RhCo2 (P-3m1)
functional: PBE
elastic modulus C12: 139.9 GPa
elastic modulus C13: 114.7 GPa
elastic modulus C33: 401.4 GPa
elastic modulus C44: 89.48 GPa
largest on-site spin moment: 1.817 μB

Mg8Te3SSe4 (R-3m)
functional: PBEsol
elastic modulus C12: 32.67 GPa
elastic modulus C13: 33.81 GPa
elastic modulus C33: 109.8 GPa
elastic modulus C44: 39.76 GPa
Voigt-Reuss-Hill Poisson ratio ν_VRH: 0.229
speed of sound (longitudinal, polycrystalline): 5.048 km s⁻¹

CoPdNi (I4mm, No. 107)
functional: PBEsol
elastic modulus C12: 102.1 GPa
elastic modulus C13: 177.5 GPa
elastic modulus C33: 285.8 GPa
elastic modulus C44: 131.5 GPa
largest on-site spin moment: 1.819 μB
Voigt-Reuss-Hill Poisson ratio ν_VRH: 0.304

CoNiCu (I4mm, No. 107)
functional: PBE
elastic modulus C12: 72.98 GPa
elastic modulus C13: 144.4 GPa
elastic modulus C33: 230.9 GPa
elastic modulus C44: 112.4 GPa
largest on-site spin moment: 1.688 μB
Voigt-Reuss-Hill Poisson ratio ν_VRH: 0.304

Fe2CoPd (P4/mmm, No. 123)
functional: PBEsol
elastic modulus C12: 105.9 GPa
elastic modulus C13: 175.9 GPa
elastic modulus C33: 276.2 GPa
elastic modulus C44: 110.3 GPa
largest on-site spin moment: 2.794 μB

PtCrSb2 (P-3m1, No. 164)
functional: PBEsol
elastic modulus C12: 76.69 GPa
elastic modulus C13: 76.86 GPa
elastic modulus C33: 188.5 GPa
elastic modulus C44: 43.76 GPa
largest on-site spin moment: 2.860 μB
Voigt-Reuss-Hill Poisson ratio ν_VRH: 0.332

CoAgAl (P3m1, No. 156)
functional: PBE
elastic modulus C12: 102.0 GPa
elastic modulus C13: 66.76 GPa
elastic modulus C33: 199.6 GPa
elastic modulus C44: 33.98 GPa
largest on-site spin moment: 1.169 μB
Voigt-Reuss-Hill Poisson ratio ν_VRH: 0.351